Calculated properties

According to BEEF-vdW, C15 TaV2 (Fd-3m) has a spin moment of Ta of 0.00 μB and a spin moment of V of 0.00 μB.